With HSE06 on HSE06+D3(BJ) geometries, we obtain for an O atom (bonded to 4 Al at 1.90 to 1.96 Å; 6.5 Å into the amorphous Al2O3 from the interface) in a stack of amorphous Al2O3 on single-layer MoS2 (remark: one small model of the interface) an IAO partial charge on O in the ground state of -0.85 e.